DFT results

Crystal; Space group; Functional; E_form [eV atom⁻¹]
AlInCaCl₆; P312; HSE06; -1.76